Task: estimate the PBE+D3(BJ) result for Zn2Na2CSe [P4mm, #99].
Answer: formation energy -0.1 eV/atom

Q: What does DFT-PBEsol give for GeAl [Cmmm]?
A: The density is 4.752 g/cm³, the mean distance to the nearest neighbour is 2.819 Å, the lattice constant a is 2.849 Å, the lattice constant b is 5.023 Å, the lattice constant c is 4.864 Å and the mean distance from the Ge site to its 10 nearest neighbours is 2.852 Å.

Q: What does DFT-PBEsol give for TiZrSr2O6 [Amm2, #38]?
A: The formation energy is -3.3 eV/atom.

Task: estimate the DFT (LDA) result for TiCoIrSi6 [P3m1, #156] (at 4.5 gigapascals).
Answer: calculated band gap 0.0 eV

Task: estimate the DFT-PBEsol result for a two-dimensional (2D) nanosheet of Mg2ClBr3.
Answer: electron affinity 2.1 eV

Q: What does PBE0@PBE give for Ga4Te3S [P3m1, #156] ((0001) in-plane biaxial strain of -2%)?
A: The calculated band gap is 1.6 eV.

Task: estimate the PET-OMat-S (machine-learned potential) result for TlScS2 [P63/mmc, #194].
Answer: volume 24 Å³/atom

Q: What does DFT-PBE give for clinoenstatite-type MgGeO3 (fixed MgSiO3 cell)?
A: The electron effective mass is 0.39 m_e.

In experiments on unstrained SnSe2 (CdI2 type, P-3m1), the smallest direct gap is 1.97 eV (single crystal, 77 K, allowed direct transitions, optical absorption edge).
Q: What does rSCAN give for 1T-SnSe2 (uniaxial [11-20] strain of +0.5%)?
A: The calculated smallest direct gap is 1.127 eV.

Task: estimate the DFT-PBEsol result for Ta2I [C2/m, #12].
Answer: density of states within about 0.2 eV of the Fermi level 0.907 states/eV per atom, mean Fermi velocity 3.614 10⁵ m/s, shear modulus (Hill average) 58.85 GPa, Young's modulus (Hill average) 150.4 GPa, Poisson's ratio (Hill average) 0.278 and longitudinal speed of sound in a polycrystal 3.800 km/s

Q: What does DFT (r2SCAN) give for AlInPSb [Pmm2, #25] (remark: without LO-TO splitting)?
A: The highest zone-center phonon is 364 cm-1.

Task: estimate the DFT (r2SCAN) result for LiPt2CrO4 [P4/nmm].
Answer: largest spin moment on one atom 3.300 μB

Q: What does rev-vdW-DF2 give for Mo3WTe8 [Pmm2, #25] (uniaxial [100] strain of -0.5%)?
A: The volume is 25 Å³/atom.

Task: estimate the DFT-PBEsol result for GaAlB2N4 [Cm] (-3% uniaxial strain along [001]).
Answer: lowest optical phonon at the zone centre (negative if imaginary) 189.5 cm⁻¹, mean electronic relative permittivity 5.111 and long-wavelength refractive index (mean over directions) 2.261

Q: What does DFT-PBEsol give for Si2GeO6 [C222, #21] (at 2.5 gigapascals)?
A: The change in volume is -2.082 %.

Q: What does DFT-PBEsol give for TiCoCuO4 [Imma, #74] ((001) in-plane biaxial strain of -1%)?
A: The longest distance from Ti to its first shell of neighbours is 1.971 Å and the strain normal to the (001) plane is 1.305 %.

Q: What does DFT-PBEsol give for orthorhombic MgSiN2 [Pna21, #33] ((100) in-plane biaxial strain of -1%)?
A: The volume is 11 Å³/atom.

Task: estimate the GW (G0W0@PBE) result for ZnSiN2 [R3m, #160] (uniaxial [11-20] strain of -2.25%).
Answer: calculated band gap 2.0 eV

Task: estimate the DFT-PBE result for a sheet of CuCl2 (+2% biaxial strain in its plane) (remark: doubtful).
Answer: density of states within about 0.2 eV of the Fermi level 1.105 states/eV per atom

Task: estimate the DFT-PBEsol result for Al4In3P3As4 [R3m, #160] (+1.6% axial strain along [0001] at fixed cross-section).
Answer: mean distance to the nearest neighbour 2.472 Å, shortest distance from P to its first shell of neighbours 2.375 Å and longest distance from P to its first shell of neighbours 2.577 Å

Q: What does PET-OMAD-S (machine-learned potential) give for Ag6STeI2 [C2, #5] (remark: without LO-TO splitting)?
A: The highest zone-center phonon is 283 cm-1.

Task: estimate the PBE+D3 result for In2SeS [P-6m2].
Answer: electron effective mass 0.08 m_e

Q: What does DFT (LDA) give for Ga3Al3N4As2 [Pmm2] (+2% uniaxial strain along [010])?
A: The density of states within about 0.4 eV of the Fermi level is 0.110 states/eV per atom.

Task: estimate the SevenNet-0 (machine-learned potential) result for Ge3Si5 [Amm2, #38].
Answer: lowest optical phonon at the zone centre (negative if imaginary) 95.09 cm⁻¹